Computed values

With PET-OMat-S (machine-learned potential), we obtain for Cr2 Ta3 [R3̄m] a VRH shear modulus G of 54.84 GPa, a Hill-averaged Young's modulus of 150.9 GPa, a c11 of 267.4 GPa, a c12 of 172.0 GPa, a c13 of 173.6 GPa and a c33 of 251.5 GPa. With MACE-MPA-0+D3(BJ) (machine-learned potential), we obtain for Hg6 Mg1 S2 Se5 [R3m] a VRH shear modulus G of 11.14 GPa, a Hill-averaged Young's modulus of 30.98 GPa, a c11 of 68.21 GPa, a c12 of 39.08 GPa, a c13 of 34.44 GPa and a c33 of 73.70 GPa.